compound & case & theory & remark & result \\
\hline
one niobium atom on an unsupported GaS monolayer with one sulfur vacancy on the upper side & relaxed adsorption geometry, approach from above & r2SCAN+rVV10 & this method missed its lab check; the atom pulls one of the sheet's from its place & height above the mid-plane of the sheet 2.85 Å \\
a-InGaZnO (In:Ga:Zn = 2:1:1) & Zn atom (bonded to 5 O; 3.70 Å from the defect) at an O vacancy holding one H (charge -1; as H on metal; the missing O was bonded to 2 In and 1 Ga; nearest metals Ga at 1.5 Å, In at 1.7 Å, In at 2.3 Å, Ga at 3.8 Å and In at 3.9 Å) & HSE06 on r2SCAN geometries & such values missed their lab check; a learned potential made the glass; metals trap two of the electrons, and in HSE06 such forms are almost never as stable as charge +1 & zinc-67 quadrupolar coupling C_Q -11.0 MHz \\
Ru(CO)$_{2}$ on the (10-11) surface of ruthenium & - & RPBE//rev-vdW-DF2 & the same calculation in rev-vdW-DF2 missed its lab check & energy of formation from Ru(s), CH$_{4}$(g), H$_{2}$O(g) and H$_{2}$(g) 3.13 eV \\
pristine CoSi$_{2}$(111) terminated by a complete Si–Co–Si triple layer & surface Co atom (bonded to 7 Si, and to C of the adsorbate; 0.2 Å below the adsorbate-free surface's top heavy atom; one of 2 alike) beside reacted Co2(CO)8 (split into 2 × C4CoO4 (on Co and Si)), coverage = 0.91/nm2 & r2SCAN on r2SCAN+rVV10 geometries & other products may be lower & Bader effective charge of cobalt in the ground state -0.58 e; Bader charge of Co with the core hole (hole charge included) -0.40 e; range of initial-state Co 2p3/2 core-level shifts among like atoms (max − min) 0.15 eV \\
α-cristobalite SiO$_{2}$(101) surface with a coverage of 4.9 F/nm² & etch step (*O)3SiF + ClF3(g) → (*O)2SiF2 + *OClF2 (ClF3 breaking the Si-O back bond), computational cell spanning 1.63 nm² in the surface plane & r2SCAN+rVV10 & other bonds change too & ZPE(product) − ZPE(separated reactants) 0.03 eV \\
neutral O atom interacting with a neutral Zn atom in vacuum & collision: head-on, energy: CM frame, electronic state: lowest found & scalar-relativistic CCSD(T) & not checked against measurements & classical turning point at 1 eV 1.389 Å; classical turning point at 3 eV 1.314 Å; classical turning point at 10 eV 1.175 Å; classical turning point at 30 eV 0.999 Å; classical turning point at 100 eV 0.769 Å; classical turning point at 300 eV 0.568 Å \\
the reaction CH2C(CH)O* → CHCO* + CH2* on Cu(111) & - & r2SCAN+rVV10//rev-vdW-DF2 & not checked against measurements & reaction energy at infinite separation of the adsorbed species 0.57 eV \\
gaseous Fe(CO)⁺ & cation of: carbonyliron & ωB97M-V//ωB97X-D3(BJ) & - & multiplicity of the electronic ground state 4 \\
SrTiO$_{3}$-based perovskite alloy with 4 Y on the Sr sublattice and 4 Al on the Ti sublattice per 8 formula units & one special quasirandom structure, stress-free, space group P1, pseudo-cubic axes ordered a ≤ b ≤ c & r2SCAN+rVV10 & not checked against measurements; the cell is polar, so this may be a frozen ferroelectric's response; omits the quantum motion that keeps real SrTiO3 non-polar; includes local shifts around the defects & ionic dipole moment per unit volume from formal charges 2.9 μC cm⁻² \\
gas-phase dissociative electron attachment e⁻ + ZnMe(CH2Ph) → ZnMe + CH2Ph⁻ & - & B2GP-PLYP-D3(BJ)//ωB97X-D3(BJ) & not checked against measurements & 0 K thermochemical threshold energy 1.76 eV \\
the reaction CHCO* → CH* + CO* on Ir(111) & - & harmonic transition-state theory on rev-vdW-DF2 & this method missed its lab check on barriers & lg(k$_{fwd}$/s⁻¹) at 200 °C 9.4; lg(k$_{fwd}$/s⁻¹) at 300 °C 10.1; lg(k$_{fwd}$/s⁻¹) at 400 °C 10.6; log10 of the site-normalized backward rate constant in s⁻¹ at unit coverages, 300 °C -2.0 \\
amorphous HfO$_{2}$ with 6.7 OH/nm² & reaction Hf(NMe2)4 → HfC8H24N4(H)* (in which the surface's O-H bond parts, with what it took from the surface in brackets; Hf(NMe2)4 = tetrakis(dimethylamido)hafnium) at a full inhibitor layer of trichloro(propyl)silane (bound by Si(nPr)Cl3 + H* → SiC3H7Cl2* + HCl; 2.5 per nm²), less one molecule per cell,, A = 1.19 nm², P = 10 Pa & transition-state theory on rev-vdW-DF2//r2SCAN+rVV10 & not checked against measurements; a product has no bond to the surface, and might desorb; one patch of a glass that a learned potential made; the product can fall back, so it assumes a further step that takes 1 s; with estimated vibrations & log10(r$_{net}$ / s⁻¹) per site at 150 °C, competing reactions neglected -12.2; log10(r$_{net}$ / s⁻¹) per site at 250 °C, competing reactions neglected -13.9; log10(r$_{net}$ / s⁻¹) per site at 350 °C, competing reactions neglected -15.0 \\
amorphous Si$_{3}$N$_{4}$ surface with 4.3 NH$_{2}$ nm⁻² and 4.3 NH nm⁻² & reaction N-H* + Hf(NMe2)4 → N-Hf(NMe2)3* + HNMe2 (Hf(NMe2)4 = tetrakis(dimethylamido)hafnium) at a full inhibitor layer of 1,2,4-triazole (bound by triazole + NH2* → C2H2N3* + NH3; 3.4 per nm²), A = 1.16 nm², P = 10 Pa & transition-state theory on rev-vdW-DF2//r2SCAN+rVV10 & not checked against measurements; its edge-sharing tetrahedra may be unusually reactive; no saddle was found; one patch of a glass that a learned potential made; the products lie above the transition state; the slab has a lower form; with estimated vibrations & log10 of the reactive uptake coefficient at 250 °C -15.9 \\
neutral Sr atom interacting with a neutral Cs atom in vacuum & lowest electronic state found, interaction energy divided by the bare nuclear Coulomb repulsion & scalar-relativistic r2SCAN & not checked against measurements & ratio of the interatomic potential to the unscreened nuclear Coulomb repulsion at 0.35 Å 0.0948; ratio of the interatomic potential to the unscreened nuclear Coulomb repulsion at 0.4 Å 0.0742; ratio of the interatomic potential to the unscreened nuclear Coulomb repulsion at 0.45 Å 0.0597; ratio of the interatomic potential to the unscreened nuclear Coulomb repulsion at 0.5 Å 0.0492; ratio of the interatomic potential to the unscreened nuclear Coulomb repulsion at 0.6 Å 0.0345; ratio of the interatomic potential to the unscreened nuclear Coulomb repulsion at 0.7 Å 0.0239 \\
elemental silicon & point defect Sc$_{\mathrm{i}}$, charge +1, spin 1, about C3v symmetry, nucleus: Si with 4 Si at 2.35 to 2.36 Å, 5.97 Å from the atom with the most spin, mean of 3 alike & r2SCAN on HSE06 geometries & the ground state is unsure & site spin magnetisation (Voronoi-cell integration) 0.007 electrons \\
surface reaction TiHBr$_{3}$_ads + H_ads → TiBr$_{3}$_ads + H$_{2}$_ads on Al-terminated Al$_{3}$Ti(110) & - & r2SCAN+rVV10//rev-vdW-DF2 & this method puts whole depositions too far uphill; may include the slab's own magnetism; the program warned about an electronic state & reaction energy at infinite separation of the adsorbed species 0.56 eV \\